Calculated properties

## wurtzite GaN with 16.7% Gd on the cation sublattice, (0001) film, biaxial strain ε = -2%, one quasi-random cation arrangement in a Ga40Gd8N48 cell
r2SCAN+rVV10 results
unit-cell volume per cation site: 24.08 Å³
c/a ratio: 1.659
average internal parameter u: 0.3745
mean biaxial stress (tension positive): -6.9 GPa

## polar orthorhombic (Pca21) HfO2 with Si on 6.25% of the cation sites, (111) film at -1% biaxial strain, one quasi-random Hf30Si2O64 cell, uniform polarization reversal through the tetragonal structure
r2SCAN+rVV10 results
remark: the tetragonal structure is distorted
transition-state cell volume normalised by the number of cation sites: 33.03 Å³
calculated band gap Eg (at the transition state): 4.86 eV

## polar o-phase of ZrO2 (Pca2₁), film constrained in plane to the (001) net of the polar phase, biaxially strained by -2%, in its own energetically favored orientation
r2SCAN+rVV10 results
unit-cell volume per cation site: 33.87 Å³
mean biaxial stress (tension positive): -0.6 GPa

## wurtzite AlN with Sc on 50% of the cation sites, (0001) film at 0% biaxial strain, one quasi-random Al24Sc24N48 cell
r2SCAN+rVV10 results
unit-cell volume per cation site: 23.89 Å³
c/a ratio: 1.423
average internal parameter u: 0.4208
mean biaxial stress (tension positive): 0.0 GPa

## Sc-doped Pbcn Hf0.5Zr0.5O2 (6.25 cat.% Sc) with compensating O vacancies on 1.56% of O sites, coherent with the (001) plane of the polar phase at -3% biaxial strain, in its own most stable orientation, one SQS supercell (Hf15Zr15Sc2O63)
r2SCAN+rVV10 results
unit-cell volume per cation site: 35.83 Å³
mean biaxial stress (tension positive): -7.0 GPa

## wurtzite ZnO with 33.3% Mg on the cation sublattice, (0001) thin film, -2% epitaxial strain, one Zn32Mg16O48 SQS supercell, lowest unconstrained path found for ferroelectric switching of 48 f.u.
r2SCAN+rVV10 results
transition-state cell volume normalised by the number of cation sites: 23.48 Å³
c/a (TS): 1.696
calculated band gap Eg (at the transition state): 1.97 eV

## polar o-phase of HfO2 (Pca2₁), (001) film, -3% biaxial strain, homogeneous switching via the tetragonal phase
r2SCAN+rVV10 results
transition-state cell volume normalised by the number of cation sites: 31.76 Å³
calculated band gap Eg (at the transition state): 5.06 eV

## Ba-doped tetragonal (P42/nmc) ZrO2 with Ba on 3.12% of cation sites and compensating vacancies on 1.56% of O sites, coherent with the (111) plane of the polar phase at +3% biaxial strain, in its own most stable orientation, one SQS supercell (Zr31BaO63)
r2SCAN+rVV10 results
remark: the tetragonal cell is distorted, and is tetragonal only on average
unit-cell volume per cation site: 35.03 Å³
mean biaxial stress (tension positive): 4.2 GPa

## wurtzite GaN with 50% Gd on the cation sublattice, relaxed lattice parameters and positions (zero stress), one Ga24Gd24N48 SQS, no configurational averaging
r2SCAN+rVV10 results
unit-cell volume per cation site: 29.38 Å³
c/a ratio: 1.478
average internal parameter u: 0.4039

## antipolar o-Hf0.5Zr0.5O2 (Pbca) doped with 12.5 cat.% La and with F on 6.25% of the anion sites, relaxed lattice parameters and positions (zero stress), one Hf14Zr14La4O60F4 SQS, no configurational averaging
r2SCAN+rVV10 results
unit-cell volume per cation site: 35.01 Å³

## o-HfO2:Zr (Pca2₁, 50% of cations) with the dopants filling successive neighbouring cation planes stacked along [010], relaxed lattice, Hf16Zr16O64 simulation cell
r2SCAN+rVV10 results
unit-cell volume per cation site: 33.49 Å³
⟨δ_polar⟩ of the anions from fluorite sites: 0.288 Å

## Sc-doped layered hexagonal GaN (50% of cation sites, layers held flat), εxx = εyy = +1% referred to the wurtzite phase's (0001) plane, one SQS realization, Ga24Sc24N48
r2SCAN+rVV10 results
unit-cell volume per cation site: 23.49 Å³
c/a ratio: 1.360
mean biaxial stress (tension positive): -12.3 GPa

## tetragonal (P42/nmc) Hf0.5Zr0.5O2 with N on 1.56% of the anion sites and F on 1.56% of the anion sites, stress-free, one quasi-random Hf16Zr16O62NF cell
r2SCAN+rVV10 results
unit-cell volume per cation site: 33.40 Å³

## tetragonal (P42/nmc) Hf0.5Zr0.5O2 with Ca on 3.12% of the cation sites and compensating vacancies on 1.56% of the O sites, clamped to the polar phase's (111) plane at -3% biaxial strain, in its own lowest orientation, one quasi-random Zr16Hf15CaO63 cell
r2SCAN+rVV10 results
remark: the tetragonal cell is distorted, and is tetragonal only on average
unit-cell volume per cation site: 34.21 Å³
mean biaxial stress (tension positive): -0.4 GPa

## Sc-doped antipolar orthorhombic Pbca Hf0.5Zr0.5O2 with 6.25% Sc on the cation sites and 1.56% charge-compensating O vacancies on the O sites, relaxed lattice parameters and positions (zero stress), one Hf15Zr15Sc2O63 SQS, no configurational averaging
r2SCAN+rVV10 results
unit-cell volume per cation site: 33.29 Å³

## Mg-V co-doped wurtzite AlN with 16.7% Mg and 8.33% V on the cation sites, zero stress, one Al36Mg8V4N48 SQS supercell, coherent switching path through the planar layered-hexagonal structure
r2SCAN+rVV10 results
transition-state cell volume normalised by the number of cation sites: 20.33 Å³
c/a (TS): 1.301
calculated band gap Eg (at the transition state): 0.32 eV

## Cd-doped antipolar orthorhombic Pbca Hf0.5Zr0.5O2 with 3.12% Cd on the cation sites and 1.56% charge-compensating O vacancies on the O sites, relaxed lattice parameters and positions (zero stress), one Zr16Hf15CdO63 SQS, no configurational averaging
r2SCAN+rVV10 results
unit-cell volume per cation site: 33.43 Å³

## Gd-doped antipolar orthorhombic Pbca Hf0.5Zr0.5O2 with 6.25% Gd on the cation sites and 1.56% charge-compensating O vacancies on the O sites, coherent with the (001) plane of the polar phase at -1% biaxial strain, in its own most stable orientation, one SQS supercell (Hf15Zr15Gd2O63)
r2SCAN+rVV10 results
unit-cell volume per cation site: 33.44 Å³
mean biaxial stress (tension positive): -3.1 GPa

## polar Pca2₁ ZrO2 with cation-site Gd and anion-site F fractions of 6.25% and 3.12% respectively, σ = 0, Zr30Gd2O62F2 SQS (one configuration), homogeneous P reversal through P4_2/nmc
r2SCAN+rVV10 results
remark: 4f levels left out
transition-state cell volume normalised by the number of cation sites: 34.43 Å³
calculated band gap Eg (at the transition state): 4.64 eV

## Ge-doped zinc-blende AlN (18.8% of cation sites) with 6.25% compensating cation vacancies, relaxed lattice parameters and positions (zero stress), one Al36Ge9N48 SQS, no configurational averaging
r2SCAN+rVV10 results
unit-cell volume per cation site: 21.01 Å³

## Mg-Hf co-doped wurtzite GaN with 16.7% Mg and 16.7% Hf on the cation sites, relaxed lattice parameters and positions (zero stress), one Ga32Mg8Hf8N48 SQS, no configurational averaging
r2SCAN+rVV10 results
unit-cell volume per cation site: 24.24 Å³
c/a ratio: 1.589
average internal parameter u: 0.3832

## polar orthorhombic (Pca21) ZrO2 with Ti on 6.25% of the cation sites, (001) film, biaxial strain ε = -1%, one quasi-random cation arrangement in a Zr30Ti2O64 cell
r2SCAN+rVV10 results
unit-cell volume per cation site: 33.14 Å³
⟨δ_polar⟩ of the anions from fluorite sites: 0.294 Å
mean biaxial stress (tension positive): -4.5 GPa

## antipolar orthorhombic Pbca ZrO2 with a cerium cation fraction of 6.25%, coherent with the (001) plane of the polar phase at 0% biaxial strain, in its own most stable orientation, one SQS supercell (Zr30Ce2O64)
r2SCAN+rVV10 results
unit-cell volume per cation site: 34.07 Å³
mean biaxial stress (tension positive): -0.4 GPa

## Ca-Si co-doped wurtzite Al0.67Sc0.33N with 4.17% Ca and 4.17% Si on the cation sites, zero stress, one Al28Sc16Si2Ca2N48 SQS supercell, coherent switching path through the planar layered-hexagonal structure
r2SCAN+rVV10 results
transition-state cell volume normalised by the number of cation sites: 22.43 Å³
c/a (TS): 1.283
calculated band gap Eg (at the transition state): 2.08 eV